gaseous Ti(NMe2)3(O2CH), name: tris(dimethylamido)(formato)titanium | ωB97M-V//ωB97X-D3(BJ) | Ti 3d character of the excess-electron orbital in the relaxed anion: 91 % | root-mean-square orbital radius r_rms of the excess electron (relaxed anion): 1.1 Å